At the r²SCAN+rVV10 level, Mg/Zr co-substituted wurtzite AlN with cation-site fractions of 8.33% Mg and 8.33% Zr ((0001) film, -1% biaxial strain, one Al40Mg4Zr4N48 SQS) shows an effective coordination number of Al of 4.0, an average bond length lav of Al of 1.888 angstrom, an effective coordination number of Mg of 4.0, an average bond length lav of Mg of 2.043 angstrom, an effective coordination number of Zr of 4.0 and an average bond length lav of Zr of 2.048 angstrom.

At the r²SCAN+rVV10 level, Al-doped rutile TiO2 with 2 Al replacing Ti and 1 O vacancy per 12 formula units (cell relaxed to zero stress, most favorable configuration found, in space group Pm) (remark: not checked against measurements) shows an effective coordination number of Al of 4.9, a greatest distance of any Al atom from its ideal site of 0.24 angstrom and a greatest distance of any O atom from its ideal site of 0.30 angstrom.

At the r²SCAN+rVV10 level, antipolar orthorhombic (Pbca) HfO2 with Al on 12.5% of the cation sites and compensating vacancies on 3.12% of the O sites, with the dopants filling adjacent cation planes in turn, normal to the polar phase's a axis (variable-cell relaxation to zero stress, Hf28Al4O62 supercell) shows an effective coordination number of Al of 5.0, an average bond length lav of Al of 1.898 angstrom, an effective coordination number of Hf of 6.6, an average bond length lav of Hf of 2.124 angstrom, an effective coordination number of O of 3.3 and an average bond length lav of O of 2.090 angstrom.

At the r²SCAN+rVV10 level, charge-compensated Al-doped tetragonal Hf0.5Zr0.5O2 (P42/nmc) with Al on 6.25% of cation sites and vacancies on 1.56% of O sites (εxx = εyy = +3% referred to the polar phase's (111) plane, this phase's own lowest-energy orientation, one SQS realization, Hf15Zr15Al2O63) (remark: the tetragonal cell is distorted, and is tetragonal only on average) shows an effective coordination number of Al of 4.5, an average bond length lav of Al of 1.862 angstrom, an effective coordination number of Hf of 5.9, an average bond length lav of Hf of 2.098 angstrom, an effective coordination number of Zr of 6.7 and an average bond length lav of Zr of 2.159 angstrom.

According to r²SCAN+rVV10, m-phase ZrO2 (P21/c) containing aluminum at 12.5% and tantalum at 12.5% of all cations (0 GPa, Zr24Al4Ta4O64 quasirandom supercell, single configuration) has an effective coordination number of Al of 5.2, an average bond length lav of Al of 1.926 angstrom, an effective coordination number of Zr of 6.5, an average bond length lav of Zr of 2.127 angstrom, an effective coordination number of Ta of 6.3 and an average bond length lav of Ta of 2.029 angstrom.

According to r²SCAN+rVV10, antipolar orthorhombic (Pbca) HfO2 with Al on 6.25% of the cation sites and compensating vacancies on 1.56% of the O sites, with the dopants filling adjacent cation planes in turn, normal to the polar phase's c axis (variable-cell relaxation to zero stress, Hf30Al2O63 supercell) has an effective coordination number of Al of 5.3, an average bond length lav of Al of 1.942 angstrom, an effective coordination number of Hf of 6.8, an average bond length lav of Hf of 2.130 angstrom, an effective coordination number of O of 3.4 and an average bond length lav of O of 2.115 angstrom.

At the r²SCAN+rVV10 level, wurtzite AlN with Cr on 50% of the cation sites (stress-free, one quasi-random Al24Cr24N48 cell) (remark: an electronic state is unsure) shows an effective coordination number of Al of 4.0, an average bond length lav of Al of 1.886 angstrom, an effective coordination number of Cr of 4.1, an average bond length lav of Cr of 1.973 angstrom, an effective coordination number of N of 4.0 and an average bond length lav of N of 1.923 angstrom.

At the r²SCAN+rVV10 level, zinc blende Al0.67Sc0.33N with Be on 8.33% of the cation sites and O on 8.33% of the anion sites (stress-free, one quasi-random Al28Sc16Be4N44O4 cell) shows an effective coordination number of Al of 4.0, an average bond length lav of Al of 1.902 angstrom, an effective coordination number of Sc of 4.0, an average bond length lav of Sc of 2.067 angstrom, an effective coordination number of Be of 3.0 and an average bond length lav of Be of 1.702 angstrom.

At the r²SCAN+rVV10 level, m-phase HfO2 (P21/c) containing aluminum at 6.25% and niobium at 6.25% of all cations (εxx = εyy = 0% referred to the polar phase's (001) plane, this phase's own lowest-energy orientation, one SQS realization, Hf28Al2Nb2O64) shows an effective coordination number of Al of 5.3, an average bond length lav of Al of 1.947 angstrom, an effective coordination number of Hf of 6.7, an average bond length lav of Hf of 2.123 angstrom, an effective coordination number of Nb of 6.5 and an average bond length lav of Nb of 2.040 angstrom.

According to r²SCAN+rVV10, lanthanum-doped wurtzite Al0.83Sc0.17N (4.17% of cation sites) (0 GPa, Al38Sc8La2N48 quasirandom supercell, single configuration) has an effective coordination number of Al of 4.0, an average bond length lav of Al of 1.906 angstrom, an effective coordination number of La of 4.0, an average bond length lav of La of 2.300 angstrom, an effective coordination number of Sc of 4.0 and an average bond length lav of Sc of 2.071 angstrom.

According to r²SCAN+rVV10, P21/c HfO2 co-doped with 12.5% Al and 6.25% Ti on the cation sublattice, charge-compensated by vacancies on 3.12% of O sites (0 GPa, Hf26Al4Ti2O62 quasirandom supercell, single configuration) has an effective coordination number of Al of 5.0, an average bond length lav of Al of 1.893 angstrom, an effective coordination number of Hf of 6.4, an average bond length lav of Hf of 2.110 angstrom, an effective coordination number of Ti of 5.5 and an average bond length lav of Ti of 1.964 angstrom.

At the r²SCAN+rVV10 level, zincblende Al0.83Sc0.17N with 4.17% Y cation substitution (0 GPa, Al38Sc8Y2N48 quasirandom supercell, single configuration) shows an effective coordination number of Al of 4.0, an average bond length lav of Al of 1.907 angstrom, an effective coordination number of Sc of 4.0, an average bond length lav of Sc of 2.065 angstrom, an effective coordination number of Y of 4.0 and an average bond length lav of Y of 2.185 angstrom.

According to r²SCAN+rVV10, Al- and Ta-codoped o-Hf0.5Zr0.5O2 (Pca2₁), Al at 6.25% and Ta at 6.25% of the cation sublattice ((001) film, -2% biaxial strain, one Hf14Zr14Al2Ta2O64 SQS) has an effective coordination number of Al of 5.2, an average bond length lav of Al of 1.916 angstrom, an effective coordination number of Hf of 6.7, an average bond length lav of Hf of 2.112 angstrom, an effective coordination number of Zr of 6.7 and an average bond length lav of Zr of 2.127 angstrom.

According to r²SCAN+rVV10, ZB Al0.67Sc0.33N:Ca,O (2.08% of cations replaced by Ca, 2.08% of anions by O) (0 GPa, Al31Sc16CaN47O quasirandom supercell, single configuration) has an effective coordination number of Al of 4.0, an average bond length lav of Al of 1.912 angstrom, an effective coordination number of Sc of 4.0, an average bond length lav of Sc of 2.072 angstrom, an effective coordination number of Ca of 4.0 and an average bond length lav of Ca of 2.227 angstrom.

According to r²SCAN+rVV10, gadolinium-doped wurtzite AlN (25% of cation sites) (0 GPa, Al36Gd12N48 quasirandom supercell, single configuration) has an effective coordination number of Al of 3.9, an average bond length lav of Al of 1.915 angstrom, an effective coordination number of Gd of 4.1, an average bond length lav of Gd of 2.255 angstrom, an effective coordination number of N of 3.4 and an average bond length lav of N of 1.943 angstrom.

At the r²SCAN+rVV10 level, layered hexagonal (held flat) AlN with Lu on 16.7% of the cation sites (clamped to the wurtzite phase's (0001) plane at +3% biaxial strain, one quasi-random Al40Lu8N48 cell) shows an effective coordination number of Al of 4.0, an average bond length lav of Al of 1.911 angstrom, an effective coordination number of Lu of 4.7, an average bond length lav of Lu of 2.146 angstrom, an effective coordination number of N of 3.9 and an average bond length lav of N of 1.934 angstrom.